Computed values

MACE-MPA-0+D3(BJ) (machine-learned potential) gives In replacing Ge (In(Ge)) (site 1 of 5) in ordered Ge₂.₅Si₀.₅N₄ in Pm (1 in 10) a ΔE_sub of 2.32 eV.

SevenNet-0 (machine-learned potential) gives Bi replacing Pd (Bi(Pd)) in Ag₂PdO₂ in C2/m (1 in 7) a ΔE_sub of -0.96 eV.